Crystal  Symmetry  Case  Functional  Remark  ΔEf [eV]
ordered AlAs₀.₅Sb₀.₅  R3m  neutral aluminum on the antimony site (Al_Sb), 28-site supercell, all Δμ = 0 relative to the elemental phases  PW91  doubtful: it includes the strain energy of another functional's geometry  2.33